Computed values

rev-vdW-DF2 gives Zr(CH3O)(MeCp)(CH3) adsorbed on Si-terminated ZrSi2(021) (axes c < a < b) a longest C-C bond length in the adsorbate of 1.50 Å, a Zr–O bond length in the adsorbate of 2.15 Å and a C–O bond length in the adsorbate of 1.42 Å. optB88-vdW//rev-vdW-DF2 predicts that Si3H8* + F* → SiH3SiH2SiH2* + HF* on Si-terminated tetragonal MoSi2(112) at a precoverage of 14.5 F/nm² (1.24 nm² cell) (remark: the same calculation in rev-vdW-DF2 missed its lab check on clean surfaces' barriers; the layer has a lower arrangement that the search missed; the barrier may be far too high, as the path may not begin at the reactant's lowest pose; the surface itself rearranges; the layer rearranges into a higher form than its reference, and a lower one may exist; may include a further rebuilding of the surface) has a change in apparent activation energy relative to the clean surface, both measured from the gas phase of 1.81 eV. harmonic transition-state theory on rev-vdW-DF2 gives the reaction Hf(N(CH3)2)3(Cp)* + H* → Hf(N(CH3)2)3* + CpH* on Hf/N-terminated HfN(100) (remark: this method missed its lab check on barriers; the path may rise further; only an estimate, as no saddle converged) a log10 of the forward rate constant in s⁻¹ at 200 °C, per site at unit coverages of -16.4, a log10 of the forward rate constant in s⁻¹ at 300 °C, per site at unit coverages of -11.6, a log10 of the forward rate constant in s⁻¹ at 400 °C, per site at unit coverages of -8.1 and a log10 of the reverse rate constant in s⁻¹ at 300 °C, per site at unit coverages of -15.5. a mean-field microkinetic model on optB88-vdW//rev-vdW-DF2 (worse than guessing on published processes) gives thermal (plasma-free) ALD of Ru on Ru(10-11), Ru(Me-amd)2(CO)2 + NH3 chemistry (doses: 10 Pa for 2 s then 100 Pa for 10 s, with 5 s purges, Me-amd: N,N'-dimethylacetamidinate) (remark: this model missed its lab check; the precursor already loosens a ligand as it lands; the model has no sink for the precursor's carbon, so any that stays limits growth; no growth of Ru, with solid C favoured; that may be false, as this functional puts deposition too far uphill) a net areal density of Ru atoms added per cycle at 100 °C of 0.00 atoms/nm² and a net areal density of Ru atoms added per cycle at 200 °C of 0.00 atoms/nm². transition-state theory on RPBE//r2SCAN+rVV10 gives the reaction H2O → OH* + H* (dissociative adsorption) on unpassivated monoclinic WO3(001) surface (1.08 nm² cell) (remark: r2SCAN+rVV10 missed its lab check on barriers) a log₁₀ of the first-order rate constant for reaction from the adsorbed state, in s⁻¹, at 400 °C of 3.7. r2SCAN+rVV10 predicts that the reaction O-AlMe2* + MeOH → O-AlMe(OMe)* + CH4 (co-reactant's ligand exchange; following O-H* + AlMe3 → O-AlMe2* + CH4; the grafted Al is bonded to one O and one OH of the surface) on α-cristobalite SiO2(101) with 4.9 single silanols per nm² (1.63 nm² cell) (remark: this method missed its lab check on barriers) has a forward barrier from the adsorbed state of 0.83 eV, a transition-state energy relative to the separated reactants of -0.21 eV and a reverse activation barrier Ea,r with respect to the adsorbed products of 1.13 eV. r2SCAN+rVV10 predicts that polar orthorhombic (Pca21) ZrO2 with Y on 6.25% of the cation sites and V on 6.25% of the cation sites (stress-free, one quasi-random Zr28Y2V2O64 cell, uniform polarization reversal through the tetragonal structure) (remark: this method missed its lab check; the path passes a structure below both polar states; probably an upper bound; real films switch at far lower fields) has an intrinsic Ec from the steepest slope of the path (forward) of 10.3 MV/cm and an intrinsic switching field from the maximum slope of the energy path, backward of 10.7 MV/cm. HSE predicts that Mn replacing Si in sinoite (Si2N2O) (charge -1, spin 2, about C1 symmetry, nucleus: Si with 1 O at 1.64 Å and 3 N at 1.67 to 1.74 Å, 3.13 Å from the atom with the most spin) has an atomic spin population (Voronoi partitioning) of 0.013 electrons, a s-projected spin magnetization within the atom's PAW sphere of 0.002 electrons, a spin-up minus spin-down p occupation in the atom's PAW sphere of 0.004 electrons and a d contribution to the site's PAW-sphere spin magnetisation of 0.004 electrons. r2SCAN molecular dynamics predicts that one impact of a neutral 5 eV Cl atom on Si(100)-(2×1), with one F on each dimer atom (incident along the normal, aimed at a point 0.1 Å from the highest Si atom, on a line that passes 0.59 Å from F 1.5 Å above the top and 0.10 Å from Si at the top, slab at 0 K, depths below the host's highest atom, negative above it) (remark: one trajectory, not a mean) has an instantaneous penetration depth of the projectile at 1.3 fs of -4.70 Å, an instantaneous penetration depth of the projectile at 13.2 fs of -4.07 Å, an instantaneous penetration depth of the projectile at 25.4 fs of -3.44 Å, an instantaneous penetration depth of the projectile at 35.5 fs of -3.01 Å, an instantaneous penetration depth of the projectile at 42.6 fs of -2.80 Å and an instantaneous penetration depth of the projectile at 67.6 fs of -2.31 Å. rev-vdW-DF2 predicts that solid Pb(C4H10NS)2 (SMILES of C4H10NS: CN(C)CC[S-]) (molecular crystal, space group P212121, 4 formula units per primitive cell, an ordered model of a disordered crystal) has a density ρ of 2.168 g/cm³, a shortest lattice parameter of 10.412 Å, a lattice constant along the cell axis of intermediate length of 10.672 Å, a length of the longest crystallographic axis of 11.460 Å and a lowest optical phonon frequency at q = 0 of 21 cm⁻¹. HISS gives Zr on Ga's site next to a vacancy of O in beta-Ga2O3 in C2/m (on the Ga site with 6 O neighbours at a mean 2.00 Å and the O site with 4 Ga neighbours at a mean 2.01 Å, net spin 1 μB at charge +2 and 0 μB at charge +1, in a metastable form at charge +2 and +1) (remark: one charge is never the lowest (negative U); the pair isn't bound at some charges; such values missed their lab check) an Eem for electron capture at q = +2 (vertical, if radiative) of 1.02 eV and a vertical optical transition energy for electron ionization at q = +1 of 3.71 eV. r²SCAN gives an O atom (bonded to 1 In and 2 Zn; 3.11 Å from the defect) at interstitial H (charge -1; as H on metal; nearest metals Zn at 1.7 Å, Zn at 1.8 Å, Zn at 1.9 Å, Ga at 3.5 Å and In at 3.5 Å) in amorphous oxide with a metal composition of In:Ga:Zn = 2:1:3 (remark: not checked against measurements; a learned potential made the glass; usually not the lowest form at this charge; includes a lasting rearrangement of the glass; without the cell's charged background, about 0.2 eV higher per unit of positive charge; with the core hole its sign may differ) an initial-state O 1s core-level shift (CLS) from the mean O binding energy in the defect-free film of -0.46 eV and a change in the atom's initial-state O 1s binding energy on introducing the defect of -0.18 eV.